First-principles data

BaSrZnP2 (barium strontium zinc phosphide) (space group Cmc21, #36); PET-MAD-S 1.6 (machine-learned potential); bulk modulus: 47 GPa